First-principles data

| Compound | Symmetry | Functional | Shear modulus [GPa] | Young's modulus [GPa] | Poisson ratio | Density [g/cm³] | Hydrostatic bulk modulus [GPa] | Universal anisotropy index |
|---|---|---|---|---|---|---|---|---|
| Pd3Au3Ga2 | P-62m | r2SCAN | 30.4 | 85.7 | 0.41 | 13.8 | 152 | 1.1 |
| EuB4O7 | Pmn21 | r2SCAN | 131 | 309 | 0.18 | 5.07 | 163 | 0.05 |
| CdSO3 | R-3 | r2SCAN | 19.1 | 51.7 | 0.35 | 4.48 | 58.2 | 1.2 |
| Ba2Mn(BO3)2 | C2/m | r2SCAN+U | 35.8 | 94.6 | 0.32 | 5.19 | 78.6 | 2.5 |